We ran RPBE on barium zinc fluoride in #36 and found that its heat of formation is -3.00 eV atom⁻¹. When KCu3S2 in C2/m is calculated with r2SCAN, the heat of formation is -0.57 eV atom⁻¹.